Computed values

Bi4SnGe3O14 [R-3m] / SevenNet-l3i5+D3(BJ) (machine-learned potential) (remark: doubtful: the cell and its end members may not have kept one structure) / energy relative to the composition-weighted average of Bi2Sn2O7 and Bi2Ge2O7 in their Fd-3m forms: 1.583 meV atom⁻¹